At the SevenNet-l3i5 (machine-learned potential) level, In4Al2PAs5 (space group Cm) shows a formation energy from the elements of -0.32 eV atom⁻¹.